Computed values

Crystal & Space group & Case & Functional & Remark & Result \\
\hline
Ba2SrTi3O9 & P3m1 & - & WC & - & hole conductivity effective mass (directional harmonic mean) 1.391 m_0 \\
monoclinic Ca$_2$O$_6$SnTe & C2/m, monoclinic & (001) plane strained biaxially by +1.5%, remaining dimensions unchanged & PBE & doubtful & hole conductivity effective mass (directional harmonic mean) 1.133 m_0; E$_{strained}$ − E$_{unstrained}$ 5.038 meV atom⁻¹ \\